Computed values

* Cd3Zn2S5, (100) film, about 8 Å thick ({110} on the underlying cubic axes), with Se for the outermost S: PBEsol ⟨d$_{NN}$⟩ 2.380 Å, thickness between the outermost atoms 6.746 Å, nearest-neighbour separation between a substitutional atom and the host film 2.363 Å
* Pt$_{3}$Zn$_{2}$ intermetallic in P4/mmm, (110) slab, film 6.0 angstroms in thickness: r2SCAN ⟨d$_{NN}$⟩ 2.632 Å, height difference between the highest and lowest nuclei in the film 4.242 Å, smallest interatomic separation 2.587 Å
* AuZn2Ga in P4/mmm, (110) surface, 7.4 Å film: r2SCAN ⟨d$_{NN}$⟩ 2.582 Å, height difference between the highest and lowest nuclei in the film 5.084 Å, smallest interatomic separation 2.567 Å
* Ti$_{5}$Ni$_{3}$ intermetallic in P4/mmm, (110) slab, film 6.3 angstroms in thickness: r2SCAN ⟨d$_{NN}$⟩ 2.486 Å, height difference between the highest and lowest nuclei in the film 4.490 Å, smallest interatomic separation 2.400 Å
* Cl$_{4}$Cs$_{2}$O$_{2}$Ru in I4/mmm, (100) slab, film 10.9 angstroms in thickness: HSE06 ⟨d$_{NN}$⟩ 2.399 Å, height difference between the highest and lowest nuclei in the film 10.56 Å, smallest interatomic separation 1.691 Å
* FrKCl2 in R-3m, (11-20) surface, 4.7 Å film: HSE06 ⟨d$_{NN}$⟩ 3.083 Å, height difference between the highest and lowest nuclei in the film 2.740 Å, smallest interatomic separation 2.990 Å
* Cu$_{6}$Zn intermetallic in R$\bar{3}$, (11$\bar{2}$0) slab, film 10.1 angstroms in thickness: r2SCAN ⟨d$_{NN}$⟩ 2.472 Å, height difference between the highest and lowest nuclei in the film 9.297 Å, smallest interatomic separation 2.413 Å
* RhAl4Ge in I41/amd, (110) surface, 4.2 Å film: r2SCAN ⟨d$_{NN}$⟩ 2.464 Å, height difference between the highest and lowest nuclei in the film 3.019 Å, smallest interatomic separation 2.367 Å
* La3P2S in P-3m1, (11-20) surface, 4.2 Å film: r2SCAN ⟨d$_{NN}$⟩ 2.757 Å, height difference between the highest and lowest nuclei in the film 2.010 Å, smallest interatomic separation 2.740 Å
* As$_{2}$Co$_{2}$CuO$_{8}$ in P$\bar{1}$, (001) slab, film 12.4 angstroms in thickness: HSE06 ⟨d$_{NN}$⟩ 1.744 Å, height difference between the highest and lowest nuclei in the film 11.06 Å, smallest interatomic separation 1.659 Å
* CaZn$_{2}$Bi$_{2}$ intermetallic in P$\bar{3}$m1, (10$\bar{1}$1) slab, film 3.5 angstroms in thickness: r2SCAN ⟨d$_{NN}$⟩ 2.857 Å, height difference between the highest and lowest nuclei in the film 1.553 Å, smallest interatomic separation 2.736 Å
* MnNSiY, (100) slab, ≈7-Å-thick layer with the outermost Mn substituted by Fe, indices in the ordered crystal's lattice basis: PBEsol ⟨d$_{NN}$⟩ 2.026 Å, thickness between the outermost atoms 5.824 Å, nearest-neighbour separation between a substitutional atom and the host film 2.296 Å
* AsNb$_{3}$P$_{2}$ in Fdd2, (100) slab, film 4.8 angstroms in thickness: PBEsol ⟨d$_{NN}$⟩ 2.505 Å, height difference between the highest and lowest nuclei in the film 4.292 Å, smallest interatomic separation 2.440 Å
* PtSSe in Pm, free-standing 2D crystal, 2L: HSE06+D3 ⟨d$_{NN}$⟩ 2.409 Å, thickness between the outermost atoms 8.189 Å, mean spacing of neighbouring layers 5.346 Å
* potassium lithium scandium chloride (K$_{2}$LiScCl$_{6}$) in I4/m, (100) slab, film 10.3 angstroms in thickness: HSE06 ⟨d$_{NN}$⟩ 2.533 Å, height difference between the highest and lowest nuclei in the film 10.00 Å, smallest interatomic separation 2.215 Å
* NbCoAl intermetallic in Pnma, (010) slab, film 3.9 angstroms in thickness: r2SCAN ⟨d$_{NN}$⟩ 2.385 Å, height difference between the highest and lowest nuclei in the film 2.414 Å, smallest interatomic separation 2.333 Å
* Zr$_{8}$Cu intermetallic in I4/mmm, (001) slab, film 8.4 angstroms in thickness: r2SCAN ⟨d$_{NN}$⟩ 2.939 Å, height difference between the highest and lowest nuclei in the film 6.497 Å, smallest interatomic separation 2.821 Å
* monoclinic P$_{4}$Ru, (010) slab, film 7.0 angstroms in thickness: HSE06 ⟨d$_{NN}$⟩ 2.235 Å, height difference between the highest and lowest nuclei in the film 6.558 Å, smallest interatomic separation 2.191 Å
* zirconium niobium antimonide (ZrNbSb) in Pnma, (100) slab, film 11.0 angstroms in thickness: r2SCAN ⟨d$_{NN}$⟩ 2.808 Å, height difference between the highest and lowest nuclei in the film 9.604 Å, smallest interatomic separation 2.687 Å
* Cr$_{2}$Al intermetallic in P$\bar{3}$m1, (10$\bar{1}$0) slab, film 10.5 angstroms in thickness: r2SCAN (remark: doubtful) ⟨d$_{NN}$⟩ 2.455 Å, height difference between the highest and lowest nuclei in the film 9.443 Å, smallest interatomic separation 2.411 Å
* rhenium gallium silicide (ReGaSi) in P4/nmm, (110) slab, film 6.7 angstroms in thickness: r2SCAN ⟨d$_{NN}$⟩ 2.518 Å, height difference between the highest and lowest nuclei in the film 4.775 Å, smallest interatomic separation 2.430 Å
* vanadium aluminum selenide (V$_{4}$AlSe$_{8}$) in F$\bar{4}$3m, (001) slab, film 15.1 angstroms in thickness: r2SCAN ⟨d$_{NN}$⟩ 2.416 Å, height difference between the highest and lowest nuclei in the film 13.38 Å, smallest interatomic separation 2.335 Å
* ScPt2Si2 in P4/nmm, (100) surface, 5.8 Å film: r2SCAN ⟨d$_{NN}$⟩ 2.472 Å, height difference between the highest and lowest nuclei in the film 4.468 Å, smallest interatomic separation 2.341 Å
* Al$_{3}$As$_{2}$P in C2, (100) slab, film 17.8 angstroms in thickness: HSE06 ⟨d$_{NN}$⟩ 2.391 Å, height difference between the highest and lowest nuclei in the film 16.38 Å, smallest interatomic separation 2.325 Å